Within PBE0-D3(BJ)//ωB97X-D3(BJ), the gas-phase dissociative ionization e⁻ + PtCp2 → PtCp⁺ + Cp + 2 e⁻ (remark: not checked against measurements; a ground state's spin is unsure) is found to have a 0 K thermochemical limit for the reaction of 10.50 eV.